First-principles data

Task: estimate the RPBE//r2SCAN+rVV10 result for the removal of one surface atom as IrBr2(g) on Br-covered Ir(111) at a coverage of 15.7 Br atoms/nm², starting from the clean surface (0.76 nm² cell) (remark: not checked against measurements; a rebuilt layer, which a real surface needn't reach; an upper bound).
Answer: removal energy of the most easily removed site found, with surface species providing any ligands 1.87 eV

Task: estimate the RPBE//r2SCAN+rVV10 result for the removal of one surface atom as SiI2(g) on H-terminated Si(100)-(2×1), one H per dimer atom, after substituting I for 3.4 H per nm² (1.18 nm² cell) (remark: not checked against measurements; an upper bound).
Answer: removal energy of the most easily removed site found, with surface species providing any ligands 4.77 eV

Task: estimate the HSE06//r2SCAN+rVV10 result for the removal of one surface atom as H2O(g) on rearranged form of fluorinated wurtzite ZnO(10-10), with F, after adsorbing 4.5 HF per nm² (1.34 nm² cell) (remark: not checked against measurements; a rebuilt layer, which a real surface needn't reach; an upper bound).
Answer: removal energy of the most easily removed site found, with surface species providing any ligands 1.16 eV

Task: estimate the RPBE//r2SCAN+rVV10 result for the removal of one surface atom as Cu(g) on initially bare Cu(110), after adsorbing 5.6 H per nm² (0.72 nm² cell) (remark: not checked against measurements; an upper bound).
Answer: removal energy of the most easily removed site found, with surface species providing any ligands 3.21 eV

Q: What does RPBE//r2SCAN+rVV10 give for the removal of one surface atom as InH3(g) on bare InP(110) following hydrogen adsorption, 4.1 × 10¹⁴ cm⁻² H added (1.47 nm² cell) (remark: not checked against measurements; an upper bound)?
A: The removal energy of the most easily removed site found, with surface species providing any ligands is 4.11 eV.

Q: What does RPBE//r2SCAN+rVV10 give for the removal of one surface atom as NH3(g) on initially bare AlN(10-10) surface at HCl coverage of 9.7 nm⁻² (0.93 nm² cell) (remark: not checked against measurements; a rebuilt layer, which a real surface needn't reach; an upper bound)?
A: The removal energy of the most easily removed site found, with surface species providing any ligands is 1.50 eV.

Q: What does HSE06//r2SCAN+rVV10 give for the removal of one surface atom as SiF(g) on Si0.5Ge0.5(100), with OH on each dimer's Si and H on its Ge, on alternate sides of the row, after replacing 0.8 OH per nm² by F (1.23 nm² cell) (remark: not checked against measurements; an upper bound; one random arrangement of the alloy)?
A: The removal energy of the most easily removed site found, with surface species providing any ligands is 5.92 eV.

Task: estimate the rev-vdW-DF2//r2SCAN+rVV10 result for the removal of one surface atom as AlF3(g) on rearranged model of amorphous Al₂O₃ with OH termination in which fluorine replaces 3.6 OH groups per square nanometer (1.11 nm² cell) (remark: not checked against measurements; a rebuilt layer, which a real surface needn't reach; an upper bound; one patch of a glass that a learned potential made).
Answer: removal energy of the most easily removed site found, with surface species providing any ligands 4.14 eV